Calculated properties

With RPBE ΔSCF on r²SCAN+rVV10 geometries, we obtain for a surface Ru atom (bonded to 6 Al and 4 Ru, and to Ti of the adsorbate; 0.1 Å below the adsorbate-free surface's top heavy atom) beside intact adsorbed TiBr4 on bare RuAl(110) (coverage 1.00 per nm²) (remark: its lab check passed, but had no case like this; partly dissociated, with a bond stretched by over 18%; its calibration, in a metal, may not carry over; at best metastable, as a reacted form is lower) a Ru 3d5/2 binding energy (referenced to the Fermi level, calibrated to one measured line) of 279.19 eV. Calculations on a vacancy of O in monoclinic HfO2 (P21/c) (charge -2, spin 1, on the O site with 4 Hf at a mean 2.20 Å, about C1 symmetry, nucleus: Hf with 6 O at 2.05 to 2.29 Å, 3.3 Å from the atom with the most spin) with PBEsol on HSE06 geometries (remark: hardly checked against measurements for such a metal; the ground state is unsure; the orbital term is left out, and may be large; the isotropic part lacks core polarization) yield an isotropic hyperfine coupling constant of ¹⁷⁷Hf of -1.23 MHz and a ¹⁷⁷Hf dipolar HFC A_dip (A∥ = A_iso + 2A_dip) of -1.50 MHz. Calculations on a single cobalt adatom on Cu(100) whose surface layer is a quarter Ni with r²SCAN+rVV10 (remark: not checked against measurements; the added element's arrangement is assumed) yield an adatom migration barrier for hopping in the most favourable direction of 0.828 eV and a surface exchange barrier of 0.937 eV. With ωB97X-D3(BJ), we obtain for gaseous Ru(CO)5⁻ (doublet, anion of: pentacarbonylruthenium) a minimum center–ligand bond length r(Ru–C) of 1.900 Å, a max. central atom-ligand distance d(Ru-C) of 2.201 Å, a C-Ru-C bond angle (min.) of 84 degrees and a maximum C–Ru–C valence angle of 179 degrees. With scalar-relativistic PBE0, we obtain for the S–Os pair (neutral atoms, isolated) (lowest electronic state found, relative to the separate atoms) (remark: not checked against measurements) a pair potential V(r) at r = 0.7 Å of 545.8 eV, a pair potential V(r) at r = 0.8 Å of 331.2 eV and a pair potential V(r) at r = 0.9 Å of 202.0 eV. With PBE0-D3(BJ)//ωB97X-D3(BJ), we obtain for gaseous AsO2H (name: hydridodioxoarsenic) (remark: not checked against measurements) an IE_v of 11.71 eV, an IE_ad of 11.27 eV, a vertical electron affinity (VEA) of 0.81 eV, an electron affinity E(optimized neutral) − E(optimized anion) of 2.14 eV and a vertical detachment energy of the anion of 2.95 eV. Calculations on As on Si's site in β-Si3N4 (P63/m) (charge -3) with DFT-r2SCAN (remark: such values missed their lab check; the frozen core may make Si's shifts 10 to 20% too large) yield a Si 2p binding energy shift relative to defect-free bulk in the initial-state approximation (single atom 3.9 Å from the defect centre) of -2.27 eV. With rev-vdW-DF2, we obtain for CH3NH2(ads) on hex. MoSi2(10-11) (Si-term.) (remark: this method missed its lab check) a chemisorption or physisorption energy (negative if bound) of -1.29 eV and a reaction energy to form it from the gases CH4, NH3 and H2 of -0.25 eV. With DFT-r2SCAN, we obtain for the N dopant at the O site of amorphous Ga-Zn-O with cation ratio Ga:Zn = 1:5 (charge +1, as N bonded to an O, with O bonded to Zn at 1.99 Å, Zn at 2.07 Å, Zn at 2.11 Å, and N bonded to Zn at 1.92 Å, Zn at 1.93 Å, Zn at 2.04 Å) (remark: a learned potential made the glass) a d_O-N of 1.550 Å, an ω_max of the defect (harmonic, host fixed) of 717 cm^-1, a Bader charge on that O atom of -0.90 e and a Bader charge on that N atom of -0.85 e. Calculations on ZnO (P63mc, #186) (wurtzite structure, in shear on (11-20) along [0001], other stresses relaxed) with DFT-r2SCAN (remark: this method missed its lab check; in r2SCAN an instability sets in before the peak) yield an ideal shear strength (first maximum of the true stress) of 10.2 GPa and an ideal-strength-to-shear-modulus ratio of 0.260. With rev-vdW-DF2, we obtain for CHCHCHCHCHCH_ads on tungsten (110) a Bader net charge Q_ads of -2.23 e, a work function change upon adsorption at one adsorbate per 1.14 nm² of -0.74 eV and a highest unscaled harmonic adsorbate frequency ω_max of 3033 cm^-1. With r²SCAN+rVV10, we obtain for a (010)-oriented freestanding β-Ga2O3 (C2/m) film 10 cation layers thick (indexed on a 12.2 × 3.0 × 5.8 Å cell, with 4 H2O taken up on each face per 69 Å² cell) (remark: not checked against measurements) a surface stress along the 5.81 Å cell edge (tensile positive) of -0.59 N/m, a surface stress τ transverse to the 5.81 Å unit-cell edge (τ > 0 tensile) of -0.29 N/m and a shear surface stress along the 5.81 Å cell edge (absolute value) of 0.05 N/m. Calculations on the reaction IrF5* → IrF4* + F* on Ir(111) with harmonic transition-state theory on optB88-vdW//rev-vdW-DF2 (remark: the same calculation in rev-vdW-DF2 missed its lab check on barriers; further bonds break past the saddle) yield a log10(kf/s⁻¹) at 200 °C of 8.4, a log10(kf/s⁻¹) at 300 °C of 9.2, a log10(kf/s⁻¹) at 400 °C of 9.8 and a log10(k_rev/s⁻¹) at 300 °C, per site at unit coverages of 5.5. Calculations on the gas-phase dissociative electron attachment e⁻ + ZnH(iPr) → ZnH⁻ + iPr with r²SCAN-D4//ωB97X-D3(BJ) (remark: not checked against measurements) yield a 0 K thermochemical limit for the reaction of 1.65 eV. Calculations on the reaction SiH2Cl* → SiH2* + Cl* (decomposition of an adsorbed fragment; the group's Cl moves to a surface Si atom that is three or more bonds from its site, and its Si atom bonds to a surface Si atom that is two bonds from its site) at the two atoms of one dimer (Si-SiH2Cl and Si-Cl) on otherwise adsorbate-free Si(001)-2×1 at −3.0% in-plane strain (2.22 nm² cell) with transition-state theory on r²SCAN+rVV10 (remark: this method missed its lab check on barriers; a state with two lone dangling bonds may have a lower, spin-polarized form) yield a common logarithm of the reaction rate constant over the barrier (s⁻¹) at T = 400 °C of 8.1, a common logarithm of the reaction rate constant over the barrier (s⁻¹) at T = 600 °C of 8.9, a common logarithm of the reaction rate constant over the barrier (s⁻¹) at T = 800 °C of 9.4 and a common logarithm of the reaction rate constant over the barrier (s⁻¹) at T = 1000 °C of 9.8. With PBEsol ΔSCF on r²SCAN geometries, we obtain for boron-site copper in BN (F-43m, #216) (charge -2, atom: N with 3 B at 1.48 Å and 1 Cu at 1.83 Å, 1.8 Å from the defect) (remark: such values missed their lab check) a change in nitrogen 1s binding energy from its perfect-crystal value of -2.73 eV. Calculations on a hydroxyl's H at interstitial H (charge -1; with two electrons trapped on metals) in a-GaZnO (Ga:Zn = 1:1) with HSE06 on r²SCAN geometries (remark: such values missed their lab check, which had only other elements; a learned potential made the glass; some sites may ionize in a larger cell; most sites include a lasting rearrangement of the glass; most sites are probably less stable than at charge +1) yield an avg. absolute ²H QCC (C_Q, 8 sites) of 0.240 MHz, a minimum magnitude of the ²H quadrupolar coupling constant C_Q over 8 sites of 0.177 MHz, an unsigned quadrupolar coupling C_Q of the ²H nucleus, greatest value among 8 sites of 0.287 MHz and a SD (1σ) of abs(C_Q) for ²H over 8 sites of 0.037 MHz. Calculations on the complex formed by the hydrogen interstitial and silicon-site germanium in α-quartz SiO2 (charge +1, C1 symmetry, local vibrational mode: the highest of 2, mainly a stretch of O-H) with DFT-r2SCAN yield a proportion of the vibrational mode's kinetic energy localised on the hydrogen of the defect of 0.94, a fraction of the mode's kinetic energy on one O atom 0.99 Å from the defect H atom of 0.06 and a vibration angle of the defect's H atom with respect to the c-axis of 83 degrees. With DFT-PBEsol, we obtain for Ag at the Σ3 (112)[1-10] symmetric tilt grain boundary (coherent twin) in bcc Mo (1.37 solute atoms per nm²) (remark: the same calculation in r2SCAN missed its lab check) a strongest-binding-site segregation energy, relative to the most stable site in bulk Mo (negative if bound) of -0.37 eV. Calculations on the gas-phase dissociative ionization e⁻ + SnCpMe3 → SnCpMe2⁺ + CH3 + 2 e⁻ with B2GP-PLYP-D3(BJ)//ωB97X-D3(BJ) (remark: not checked against measurements) yield a 0 K thermochemical limit for the reaction of 8.70 eV. With ωB97M-V//PBE0-D3(BJ), we obtain for the gas-phase reaction [BCl2Br]2 → 2 BCl2Br (remark: not checked against measurements; the dimer is a loose pair) a dissociation enthalpy at 298 K of 10.0 kJ/mol, a ΔrG (298 K, 1 bar) of -35 kJ/mol, a ΔrG (500 K, 1 bar) of -70 kJ/mol and a ΔrG (700 K, 1 bar) of -106 kJ/mol. With DFT-r2SCAN, we obtain for Sr-substituted m-phase Hf0.5Zr0.5O2 (P21/c) with a Sr cation fraction of 6.25% and a compensating O-vacancy fraction of 3.12% (stress-free, one quasi-random Hf15Zr15Sr2O62 cell) (remark: not checked against measurements) a shortest lattice parameter of the pseudocubic cell of 5.140 Å, an intermediate axis length of the pseudocubic unit cell of 5.244 Å and a longest pseudocubic axis of 5.324 Å. With r²SCAN ΔSCF on HSE06 geometries, we obtain for an O atom (bonded to 3 Hf at 2.09 to 2.22 Å and 1 Zn at 2.17 Å; 1.5 Å into the amorphous HfO2 from the interface) in a stack of amorphous HfO2 on an amorphous InGaZnO4 substrate (remark: atoms' shifts narrowly missed their lab check; one small model of the interface; the band offset between the layers probably has the wrong sign) a core-level shift (CLS) of O 1s from its mean binding energy at interior sites of the amorphous InGaZnO4 of -0.29 eV. Calculations on silicon-site selenium in zinc-blende SiGe (an ordered alloy, charge +2) with DFT-r2SCAN (remark: such values missed their lab check; one k-point can split like atoms by about 0.3 eV; the frozen core may make Si's shifts 10 to 20% too large) yield an initial-state chemical shift of the Si 2p binding energy with respect to the defect-free host, averaged over 12 atoms located 4.0 Å from the center of the defect of 0.55 eV. With PBEsol on r²SCAN geometries, we obtain for Cu migration by the vacancy mechanism in Nb2N (P-31m) (on Nb's site, paired with a vacancy of Nb, rich limits set by the pure elements or spontaneous vacancies, ignoring other compounds) (remark: the same calculation in r2SCAN missed its lab check; diffusion in real samples may be far faster) an activation energy of diffusion with equilibrium vacancies, Nb-rich of 5.89 eV and an activation energy of diffusion with equilibrium vacancies, N-rich of 4.28 eV. With r²SCAN+rVV10, we obtain for cation-codoped polar orthorhombic ZrO2 containing Lu (12.5% of cation sites) and Nb (12.5% of cation sites) (stress-free, one quasi-random Zr24Lu4Nb4O64 cell) (remark: not checked against measurements) a one third of the trace of the optical dielectric tensor of 5.15. With DD-PBE0, we obtain for O at an interstitial site in amorphous In-Ga-Zn oxide (In:Ga:Zn = 3:2:1 at. ratio) (at a site where it rests at charge 0 as a peroxide ion, with O bonded to Zn at 2.10 Å, In at 2.13 Å, In at 2.37 Å, and O bonded to Ga at 2.08 Å, In at 2.27 Å, In at 2.58 Å) (remark: a learned potential made the glass; not checked against measurements, and a related check on crystals missed; a single hole may be bound too weakly; one site in one model) a (0/1−) charge transition level below the CBM of 0.54 eV, a (1−/2−) charge transition level below the CBM of 1.68 eV, a (0/1−) charge transition level above the VBM of 2.50 eV and a (1−/2−) charge transition level above the VBM of 1.36 eV. Calculations on the aqueous half-reaction [CuO(H2O)4]⁺ + e⁻ ⇌ [Cu(OH)2(H2O)3] with PBE0-D3(BJ)/SMD//B3LYP-D4 with no outer waters and a literature proton hydration energy (remark: the same calculation in ωB97M-V/SMD missed its lab check; the method's mean absolute error on like measurements is 0.38 V) yield a standard half-cell reduction potential versus SHE of 1.76 V. With RPBE//rev-vdW-DF2, we obtain for an adlayer of atomic I on Rh(111) (1.01 nm² cell) an integral formation energy per adsorbate at 7.0 nm⁻², referred to gaseous I2 of -1.14 eV, an integral formation energy per adsorbate at 7.9 nm⁻², referred to gaseous I2 of -0.91 eV and an integral formation energy per adsorbate at 8.9 nm⁻², referred to gaseous I2 of -0.62 eV. Calculations on the superlattice extrinsic stacking fault on (111) in Cu3Pt (Pm-3m) (with a shift of 1/3[-1-12] on each of two neighbouring planes) with LDA on r²SCAN geometries (remark: the same calculation in r2SCAN missed its lab check) yield a planar fault energy of 91.9 mJ/m². Calculations on Hf0.5Zr0.5O2, tetragonal, S.G. P42/nmc, 6.25% of cation sites occupied by Ti (clamped to the polar phase's (001) plane at -2% biaxial strain, in its own lowest orientation, one quasi-random Hf15Zr15Ti2O64 cell) with HSE06 on r²SCAN+rVV10 geometries (remark: not checked against measurements) yield an E_HOMO − E_HOMO(polar Pca2_1 film), anion-aligned of -0.11 eV and a conduction-band offset relative to the polar Pca21 film (anion-aligned) of 0.27 eV. Calculations on a Zn atom (bonded to 4 O; 2.98 Å from the defect) at interstitial H (charge -1; as a hydroxyl; nearest metals Ga at 2.5 Å, Zn at 2.5 Å, In at 2.7 Å, Zn at 3.0 Å and In at 3.1 Å) in low-density non-crystalline InGaZnO4 (mass density 5.24 g/cm³) with DFT-r2SCAN (remark: not checked against measurements; a learned potential made the glass; it may ionize in a larger cell; metals trap two of the electrons, and in HSE06 such forms are almost never as stable as charge +1; includes a lasting rearrangement of the glass; without the cell's charged background, about 0.2 eV higher per unit of positive charge; with the core hole its sign may differ) yield an initial-state Zn 1s core-level binding energy shift relative to the Zn average in the defect-free film of -0.54 eV and a change in the atom's initial-state Zn 1s binding energy on introducing the defect of -0.40 eV.